DFT results

clean Mo(110), surface Mo atom (bonded to 10 Mo, and to C and Al of the adsorbate; 0.1 Å above the adsorbate-free surface's top heavy atom) beside reacted AlMe2Cl (split into C2H6Al (on Mo) and Cl (on Mo)), surface coverage 0.89 nm⁻²
functional: r²SCAN+rVV10
remark: other products may be lower
shortest bond length Mo-Mo: 2.62 Å
longest bond length Mo-Mo: 3.21 Å
bond length Mo-C (to the adsorbate): 2.51 Å
bond length Mo-Al (to the adsorbate): 2.65 Å

formation of SiOC(CH3)(CHC(CH3)(O))* and I* from SiIOC(CH3)(CHC(CH3)(O))* on the PtSi(011) surface terminated by Si atoms (axes chosen so that b < a < c)
functional: r²SCAN+rVV10//rev-vdW-DF2
remark: not checked against measurements
reaction energy (each species adsorbed separately): 0.03 eV

wurtzite-type Al0.67Sc0.33N with boron substituted on 8.33% of the cation sites, film orientation (0001), +3% biaxial strain, Al28Sc16B4N48 simulation cell, one quasi-random structure
functional: r²SCAN+rVV10
volume per cation site: 22.80 Å³
c/a ratio: 1.410
mean internal parameter u: 0.4213
mean in-plane stress (positive if tensile): 7.6 GPa

wurtzite GaN, vacancy-mediated calcium diffusion on the gallium sublattice, path: the lowest for long-range travel within one plane, charge -4
functional: PBEsol
remark: the pair may not be bound; a rival form or path lies close; not checked against measurements
lowest principal value of the saddle's elastic dipole less the ground state's orientation average (positive if it expands the crystal): -11.2 eV
middle principal value of the saddle's elastic dipole less the ground state's orientation average (positive if it expands the crystal): -4.2 eV
highest principal value of the saddle's elastic dipole less the ground state's orientation average (positive if it expands the crystal): 5.5 eV

the reaction CH3C(C)CHC(C)CH2* + O* → CH3C(C)CHC(C)CH* + OH* on Ru(0001)
functional: rev-vdW-DF2
remark: not checked against measurements
reaction energy (each species adsorbed separately): 0.95 eV

gaseous CaBr2, name: calcium dibromide
functional: B2GP-PLYP-D3(BJ)//ωB97X-D3(BJ)
remark: not checked against measurements
vertical ionization energy: 9.92 eV
adiabatic ionization energy: 9.16 eV
vertical electron affinity: 0.93 eV
adiabatic electron affinity: 1.17 eV
anion vertical detachment energy: 1.41 eV

polar orthorhombic (Pca21) HfO2 with La on 6.25% of the cation sites and compensating vacancies on 1.56% of the O sites, (001) film at -3% biaxial strain, one quasi-random Hf30La2O63 cell
functional: r²SCAN
remark: not checked against measurements
lattice constant a: 5.123 Å
lattice constant b: 4.905 Å
lattice constant c: 5.215 Å

α-quartz SiO2(0001) slab with a geminal hydroxyl coverage of 9.7 OH/nm², ordered monolayer of the aminosilane C16H34F3NSi (O-H* + R-SiMe2(NMe2) → O-SiMe2R* + HNMe2, R = 12,12,12-trifluorododecyl), areal density 2.44 nm⁻², 2-molecule supercell
functional: BEEF-vdW on rev-vdW-DF2 geometries
remark: not checked against measurements
reaction energy per molecule (from the uncoated surface and the gas, negative if favourable): -1.27 eV

H3O⁺-assisted Si–O bond cleavage by HF in the low-k organosilicate cluster model Si(CH3)2(OH)-OH in aqueous solution, 3 more waters included explicitly, 1 mol dm⁻³ etchant with its components already associated, proceeds directly with no adduct
functional: ωB97M-V/SMD//B3LYP-D4
remark: this method missed its lab check; the change with temperature is unreliable
Gibbs energy barrier at 80 °C (largest rise from the reactants or any minimum reached first): 67.3 kJ/mol
log10 of the Eyring rate per bond in s⁻¹ (80 °C, 1 mol/L of preassociated etchant): 2.9

zircon-type HfSiO4, manganese substitutional on hafnium (Mn_Hf), minimum-energy configuration at every charge state
functional: r²SCAN
remark: not checked against measurements
transition level above valence band (-1/-2): 2.54 eV
pressure coefficient of the transition level's height above the valence band (-1/-2): 55 meV/GPa
pressure coefficient of the transition level's depth below the conduction band (-1/-2): -30 meV/GPa

gas-phase dissociative electron attachment e⁻ + SeMe(NHMe) → SeMe⁻ + NHMe
functional: CCSD(T)//ωB97X-D3(BJ)
remark: not checked against measurements
thermochemical threshold energy at 0 K: 0.52 eV

amorphous Ga2O3, O atom (neighbours Ga at 1.87 Å (which has 3 O), Ga at 1.87 Å (4 O), Ga at 1.94 Å (5 O); 2.42 Å from the defect) at an O vacancy (charge 0; the missing O was bonded to 3 Ga; nearest metals Ga at 1.3 Å, Ga at 1.7 Å, Ga at 3.0 Å, Ga at 3.2 Å and Ga at 3.3 Å)
functional: LAK on r²SCAN geometries
remark: such values missed their lab check; a learned potential made the glass; includes a lasting rearrangement of the glass
quadrupole coupling C_Q of ¹⁷O: 5.54 MHz
field-gradient asymmetry η: 0.29

baddeleyite (ZrO2), carbon–silicon defect pair (C_O–Si_Zr), charge +4, at a 3-fold site of O, C1 symmetry, atom: the defect's Si, with 4 O and 1 C as neighbours
functional: r²SCAN
single-atom (Einstein) wavenumber (stiffest axis, with all other atoms held): 648 cm-1
single-atom (Einstein) wavenumber (middle axis, with all other atoms held): 540 cm-1
single-atom (Einstein) wavenumber (softest axis, with all other atoms held): 466 cm-1

HfO2(-111) (monoclinic, clean surface), surface Hf atom (bonded to 6 O, and to O of the adsorbate; 1.2 Å below the adsorbate-free surface's top heavy atom) beside reacted H2O (split into OH (on Hf) and H (on O)), surface coverage 0.76 nm⁻²
functional: HSE06 ΔSCF on r²SCAN+rVV10 geometries
remark: its lab check passed, but had no case like this; its calibration, in a metal, may not carry over; other products may be lower; less sure for a transition metal in a compound
core-level Hf 4f7/2 binding energy (from the vacuum level of the adsorbate-free surface, calibrated to one measured line): 21.37 eV

dissociative electron capture by gaseous GeHI to give GeI⁻ and atomic hydrogen
functional: ωB97M-V//ωB97X-D3(BJ)
remark: not checked against measurements
thermochemical threshold energy at 0 K: 1.27 eV

aqueous conversion of [Bi(C4H4O6)(H2O)5]⁺ (distorted pentagonal bipyramidal, singlet, ligand bound by 1 alcohol O and 1 carboxyl O, protonated at alcohol O and carboxyl O) to [Bi(C4H4O6)(H2O)4]⁺ (octahedral, singlet, ligand bound by 1 alcohol O and 1 carboxyl O, protonated at alcohol O and carboxyl O), balanced by liquid water; ligand, in any protonation state: L-tartrate
functional: LC-ωPBE-D3(BJ)/SMD//B3LYP-D4 with no outer waters
remark: not checked against measurements
standard Gibbs energy change at 25 °C: -5.2 kJ/mol

Hf in place of one Si atom in the top plane of the Co/Si-terminated CoSi(100) surface
functional: r²SCAN+rVV10 on rescaled rev-vdW-DF2 geometries
remark: the same calculation in rev-vdW-DF2 missed its lab check on pure metals; the slab may have a lower magnetic state; the clean slab may be magnetic
substitution energy (Hf taken from solid Hf, Si returned to solid Si): 0.23 eV

amorphous oxide of Ga and Zn in the atomic ratio 2:1, O atom (bonded to 2 Ga; 2.81 Å from the defect) at an O vacancy (charge 0; the missing O was bonded to 3 Ga; nearest metals Ga at 1.6 Å, Ga at 1.7 Å, Ga at 2.4 Å, Ga at 2.8 Å and Zn at 3.1 Å)
functional: LAK on r²SCAN geometries
remark: such values missed their lab check; a learned potential made the glass; includes a lasting rearrangement of the glass
quadrupole coupling C_Q of ¹⁷O: -4.92 MHz

Hf adatom on the Si-terminated C49 HfSi2(021) surface, bulk-truncated surface
functional: r²SCAN + transition-state theory with r²SCAN vibrations
remark: this method missed its lab check on pure metals' adatoms; a lower path may exist; uses lower magnetic states in which it wasn't relaxed; another, rearranged cut of this plane is lower; this ideal face wouldn't be stable in equilibrium
log10 of the defect's own diffusion coefficient in cm²/s at 300 °C (along [100]): -14.6
log10 of the surface mass-transport diffusivity δD in cm³/s at 100 °C (along [100], stoichiometric crystal): -57.1
log10 of the surface mass-transport diffusivity δD in cm³/s at 300 °C (along [100], stoichiometric crystal): -40.5
log10 of the surface mass-transport diffusivity δD in cm³/s at 400 °C (along [100], stoichiometric crystal): -35.9

vacancy-compensated Ga-doped Pca2₁ ZrO2, Ga on 6.25% of cation sites and vacancies on 1.56% of O sites, single-domain (001) epitaxial film at -2% in-plane biaxial strain, single Zr30Ga2O63 SQS, 1 ∥ long axis, 3 ∥ polarization defined relative to the fluorite phase
functional: r²SCAN+rVV10
remark: not checked against measurements; functionals disagree widely
piezoelectric constant e33: -0.50 C/m²

free rhodium atom, spin-polarized, lowest-energy state found
functional: scalar-relativistic MP2
net number of unpaired spins: 1

gaseous RuCl3, name: ruthenium trichloride
functional: PBE0-D3(BJ)//ωB97X-D3(BJ)
remark: not checked against measurements
vertical ionization energy: 9.58 eV
adiabatic ionization energy: 9.48 eV
vertical electron affinity: 2.91 eV
adiabatic electron affinity: 3.59 eV
anion vertical detachment energy: 4.05 eV

initially bare AlN(10-10), after adsorbing 1.1 HCl per nm², 0.93 nm² cell
functional: r²SCAN+rVV10
highest occupied level of the slab's upper half (relative to vacuum): -6.23 eV
lowest unoccupied level of the slab's upper half (relative to vacuum): -2.90 eV

amorphous In3GaZn2O8 capped with amorphous HfO2, O atom (bonded to 1 H at 0.97 Å, 2 Hf at 2.17 to 2.27 Å and 1 Zn at 2.22 Å; bonded to the added H; 1.2 Å into the amorphous HfO2 from the interface) at an O vacancy with added H (charge +1; 0.4 Å into the amorphous HfO2 from the interface) in a stack
functional: PBEsol ΔSCF on HSE06 geometries
remark: atoms' shifts narrowly missed their lab check; one small model of the interface; atoms move off their sites; the passivant doesn't stay bonded at the defect
core-level O 1s binding-energy shift (relative to the same atom without the defect): 1.99 eV
initial-state part of the O 1s shift (relative to the same atom without the defect): 1.33 eV
final-state (screening) part of the O 1s shift (relative to the same atom without the defect): 0.66 eV

diamond cubic Si (Fd-3m), Ga on Si's site next to Pt on Si's site, net spin 0 μB at charge +1 and 1 μB at charge 0
functional: HSE06
remark: such values missed their lab check
relaxation energy (charge +1, from the geometry of charge 0): 0.14 eV
Huang Rhys factor (charge +1, from the geometry of charge 0): 11
effective phonon energy (charge +1, along the +1/0 configuration coordinate): 13 meV
relaxation energy (charge 0, from the geometry of charge +1): 0.14 eV
Huang Rhys factor (charge 0, from the geometry of charge +1): 11
effective phonon energy (charge 0, along the +1/0 configuration coordinate): 13 meV

low-density amorphous InGaZnO4 (5.24 g/cm³), O atom (bonded to 1 In and 2 Ga; 3.05 Å from the defect) at an O vacancy holding one H (charge +1; as H on metal; the missing O was bonded to 2 Ga and 1 Zn; nearest metals Ga at 1.7 Å, Zn at 1.8 Å, Ga at 2.8 Å, Zn at 3.4 Å and Ga at 3.7 Å)
functional: LAK on r²SCAN geometries
remark: such values missed their lab check; a learned potential made the glass; the structure isn't a minimum in HSE06; includes a lasting rearrangement of the glass
quadrupole coupling C_Q of ¹⁷O: 4.29 MHz

aqueous-phase reaction between SiF2(NHSiH3)2 and H3PO4 giving SiF2(NHSiH3)(OP(O)(OH)2) and SiH3(NH2), 1 M in pure H2O, no dissociation, no explicit solvent waters
functional: DLPNO-CCSD(T)/CBS//B3LYP-D4 plus ωB97M-V/SMD solvation
remark: checked against only a few measurements
Gibbs energy of reaction at 25 °C: -18.8 kJ/mol

amorphous Al2O3 between W(110) electrodes with 6.2 more O per nm², W atom (bonded to 1 O at 2.04 Å and 10 W at 2.62 to 3.27 Å; bonded to the added O; 2.2 Å into the electrode from the electrode's outer plane) at interstitial O (3.3 Å into the electrode from the electrode's outer plane) in a stack
functional: r²SCAN ΔSCF
remark: atoms' shifts narrowly missed their lab check; one small model of the interface; the stack has a lower, rebuilt form
core-level W 4f binding-energy shift (relative to the same atom without the defect): 0.19 eV

amorphous oxide of In and Ga in the atomic ratio 1:1, Ga atom (bonded to 4 O; 2.41 Å from the defect) at interstitial H (charge -1; as a hydroxyl; nearest metals Ga at 2.4 Å, In at 2.6 Å, Ga at 2.9 Å, Ga at 3.0 Å and Ga at 3.1 Å)
functional: r²SCAN
remark: such values missed their lab check; a learned potential made the glass; metals trap two of the electrons, and in HSE06 such forms are almost never as stable as charge +1; includes a lasting rearrangement of the glass
quadrupole coupling C_Q of ⁷¹Ga: 30.2 MHz
field-gradient asymmetry η: 0.26

vacancy-compensated Mg-doped Pca2₁ ZrO2, Mg on 3.12% of cation sites and vacancies on 1.56% of O sites, epitaxial constraint: polar phase (001), biaxial strain -2%, orientation of lowest energy for this phase, 1 SQS, Zr31MgO63
functional: PBEsol
remark: not checked against measurements
calculated band gap (counting any defect levels): 3.62 eV

the reaction HN(CH3)2* → N(CH3)2* + H* on Si-terminated MnP-type RhSi(011) (axes b < a < c)
functional: rev-vdW-DF2
N-H distance in the transition state (breaking bond): 1.53 Å
magnitude of the transition state's imaginary frequency (rigid slab): 908 cm-1
net Bader charge on the adsorbate in the transition state: -0.40 e
zero-point correction to the forward barrier: -0.24 eV

single Ni atom adsorbed on clean GaAs(110), surface reaction allowed
functional: r²SCAN+rVV10
remark: this method missed its lab check; an atom lies within the surface; it reacts with the surface, and a lower structure may well be missing
binding energy against the free atom (positive if bound): 3.72 eV